formula	system	functional	remark	result
free-standing α-PbO₂-type (Pbcn) GeO₂(001) slab with 3 cation layers	bare slab, Miller indices for a 4.3 × 5.3 × 4.8 Å cell	HSE06 on r²SCAN+rVV10 geometries	not checked against measurements; it may have no barrier to the lower form; only metastable; the k-mesh can miss a band edge	ionisation potential averaged over the two faces 8.69 eV; Eea averaged over the two sides 4.83 eV; calculated Eg (counting any surface states) 3.86 eV
a free-standing (111) film of 3 cation layers cut from monoclinic (P21/c) HfO2	bare	r²SCAN+rVV10	the same calculation in HSE06 missed its lab check; the k-mesh can miss a band edge	mean bulk-based ionization potential (IP) of the top and bottom surfaces 7.37 eV
freestanding (100)-oriented Hf₀.₅Zr₀.₅O₂ thin film 6 cation layers thick, cut from the ferroelectric orthorhombic Pca2_1 phase	P ∥ c, alternating Hf/Zr planes, unpassivated	r²SCAN+rVV10	not checked against measurements; the k-mesh can miss a band edge	ionisation potential at the positive polar surface 7.38 eV; ionization energy (IE) at the face with negative polarization charge 7.58 eV; electron affinity χ of the positively poled surface 3.50 eV; EA (negative polar face) 3.70 eV; calculated Eg (counting any surface states) 3.88 eV
vacuum-separated ZrO₂ (010) slab containing 6 cation layers and constructed from the monoclinic structure (space group P21/c)	surface oxygen replaced by fluorine (2 F per O), 1 O exchanged per side per 27 Å²	one-shot HSE06 on r²SCAN+rVV10 orbitals and geometries	not checked against measurements; the k-mesh can miss a band edge	ionisation potential averaged over the two faces 9.08 eV; Eea averaged over the two sides 3.51 eV; calculated Eg (counting any surface states) 5.57 eV
unsupported slab model of β-Ga₂O₃(100) built from 6 cation layers of the C2/m crystal	indexing cell 12.2 × 3.0 × 5.8 Å, surface cell 2×1, NH₃ coverage per face: 2 per 35 Å²	r²SCAN+rVV10	not checked against measurements; some molecules are loosely bound and turn easily; sensitive to the arrangement of H; the k-mesh can miss a band edge	ionisation potential averaged over the two faces 5.19 eV; Eea averaged over the two sides 2.26 eV; calculated Eg (counting any surface states) 2.92 eV
freestanding (101)-oriented tetragonal HfO₂ (P42/nmc) thin film with a thickness of 6 cation layers	Miller indices referred to a 3.6 × 3.6 × 5.2 Å cell, clean surfaces, 2 Gd substituting for Hf and 1 O vacancy per 45 Å² cell, dopants in the central layers	r²SCAN+rVV10	not checked against measurements; the doped film is only metastable; the k-mesh can miss a band edge; 4f levels left out	ionisation energy I measured to the upper of the slab's two vacuum levels 7.16 eV; IE (lower-E_vac face) 6.73 eV; electron affinity (EA) at the higher-vacuum-level face 2.80 eV; χ (surface with lower E_vac) 2.38 eV; calculated Eg (counting any surface states) 4.36 eV
16-cation-layer free-standing (110) slab of NaCl-type GaN (Fm-3m)	clean surface	r²SCAN+rVV10	not checked against measurements; the k-mesh can miss a band edge	ionisation potential averaged over the two faces 5.54 eV; Eea averaged over the two sides 4.12 eV; calculated Eg (counting any surface states) 1.42 eV
free-standing wurtzite (P6_3mc) ZnO(0001) slab with 4 cation layers	2×2 cell, with 1 × (O²⁻ added on the positive face and O²⁻ taken off on the negative face) per 36 Å² cell	r²SCAN+rVV10	the same calculation in HSE06 missed its lab check; the k-mesh can miss a band edge	bulk-referenced IP on the positive side of the polarization 6.74 eV; ionization energy (IE) from the bulk VBM at the face with negative polarization charge 6.78 eV
free-standing fluorite-type CeO₂ (Fm-3m) nanosheet with (111) faces and 5 cation layers	5 H₂O adsorbed on each surface per 51 Å² cell	one-shot HSE06 on r²SCAN+rVV10 orbitals and geometries	not checked against measurements; some molecules are loosely bound and turn easily; sensitive to the arrangement of H; the k-mesh can miss a band edge	ionisation potential averaged over the two faces 6.79 eV
free-standing brookite TiO₂(100) slab with 5 cation layers	bare slab, Miller indices for a 9.2 × 5.4 × 5.1 Å cell	HSE06 on r²SCAN+rVV10 geometries	this method missed its lab check; the k-mesh can miss a band edge	IP (bulk VBM, higher-vacuum-level side) 8.97 eV; ionization energy from the bulk VBM at the surface with the lower vacuum level 8.80 eV
free-standing α-Al₂O₃(112̄0) thin film (corundum, R3̄c, 6 cation layers)	indices referred to a 4.8 × 4.8 × 13.0 Å cell, 1 O adsorbed as peroxide per 36 Å² surface cell on each side	r²SCAN+rVV10	not checked against measurements; the k-mesh can miss a band edge	ionisation potential averaged over the two faces 7.65 eV; Eea averaged over the two sides 3.34 eV; calculated Eg (counting any surface states) 4.32 eV